Simulation summary

r2SCAN+rVV10 gives triclinic BiScO2 [P-1] a volume per atom of 18.8 Å³/atom.

r²SCAN predicts that cubic MgTa2Mn [Fm-3m] (non-spin-polarized) has a formation energy from the elements of 0.43 eV atom⁻¹.

r2SCAN+rVV10 gives cubic AlMoO3(PO4) [P2_13] a net magnetic moment μ of 0.00 μB/atom.

r²SCAN gives the triclinic Co3NiAlSi3(1 0 -1) surface [P1] (non-spin-polarized) a specific surface energy of 2.26 J/m².

r²SCAN predicts that rhombohedral TiGeO3 [R-3] has a volume per atom of 14.6 Å³/atom.

r2SCAN+rVV10 predicts that orthorhombic ZnSnSiO5 [Pnna] has a volume per atom of 13.5 Å³/atom.

derived from the RPA on the spins' coupling (on r2SCAN+U's orbitals) predicts that tetragonal AgMn2AlTe4 [P-4m2] has a RPA stabilisation of the most favourable antiparallel state with respect to the ferromagnet of 275 meV per magnetic atom.

r²SCAN predicts that Ta2VN5 [Cmc21] has a formation energy from the elements of -1.08 eV atom⁻¹.